Calculated properties

NaBrF2 (P63/mmc), at 12 GPa by DFT-HSE06 -> calculated direct gap E$_g$,dir 2.394 eV
MgC2 (P42/mnm) by evGW0@r²SCAN -> calculated direct gap E$_g$,dir 5.147 eV
4H-tin disulfide, at a pressure of 6 GPa by HSE06+D3(BJ) -> calculated direct gap E$_g$,dir 2.188 eV; vs experiment: SnS2 (CdI2 type (C6), P-3m1) at ambient pressure: smallest direct gap 2.88 eV (direct transition, optical absorption)
tetragonal ordered Sr$_{0.5}$Ca$_{0.5}$Te$_3$ (P$\bar{4}$, tetragonal) by DFT-r2SCAN -> calculated direct gap E$_g$,dir 1.079 eV
rhombohedral Li$_4$AgCl$_5$ (lithium silver chloride) (R3m, rhombohedral), uniaxially strained by -1% along [1$\bar{1}$00] by HSE12s -> calculated direct gap E$_g$,dir 4.396 eV
Ba2YAg5S6 (C2/m) by optB88-vdW -> calculated direct gap E$_g$,dir 1.396 eV
monoclinic Al$_2$AsPSe$_8$ (C2, monoclinic) by HSE06+D3(BJ) -> calculated direct gap E$_g$,dir 1.818 eV, direction-averaged hole mass m$_h$ (harmonic mean) 0.628 m₀
tetragonal AgPN$_2$ (I$\bar{4}$2d, tetragonal), at a pressure of 4 GPa by MS0 -> calculated direct gap E$_g$,dir 2.957 eV
monoclinic BeCuAlSe$_3$ (beryllium copper aluminum selenide) (Cm, monoclinic) by DFT-HSE06 -> calculated direct gap E$_g$,dir 2.438 eV
hexagonal ordered Ge$_{0.5}$Si$_{0.5}$C (P$\bar{6}$m2, hexagonal), uniaxially strained by -1% along [11$\bar{2}$0] by LDA (VWN) -> calculated direct gap E$_g$,dir 1.672 eV
LuSb2O4Cl (P4/mmm), +1.6% equibiaxial strain in (100) by LC-ωPBE -> calculated direct gap E$_g$,dir 7.064 eV
monoclinic Ag$_2$SnPbBr$_6$ (silver tin lead bromide) (Cm, monoclinic), +2% biaxial strain parallel to (001) by B1WC -> calculated direct gap E$_g$,dir 3.676 eV
tetragonal YGe$_2$NbO$_8$ (I$\bar{4}$m2, tetragonal) by DFT (LDA) -> calculated direct gap E$_g$,dir 3.207 eV
rhombohedral Na$_7$BiO$_6$ (sodium bismuth oxide) (R3, rhombohedral) by DD-RSH-CAM -> calculated direct gap E$_g$,dir 4.628 eV
pyrochlore lutetium titanate (Fd$\bar{3}$m, cubic), +1% biaxial strain parallel to (001) by DFT-HSE06 -> calculated direct gap E$_g$,dir 4.239 eV
rhombohedral In$_6$GaSbAs$_6$ (R3m, rhombohedral) by HSE12 -> calculated direct gap E$_g$,dir 0.478 eV